First-principles data

compound & symmetry & functional & net spin moment [μB per atom] \\
\hline
LiCuO & I4/mmm & DFT-PBEsol & 0.0 \\
Ac$_{5}$Ni$_{2}$Pd$_{2}$In & P4/mbm & DFT-r2SCAN & 0.0 \\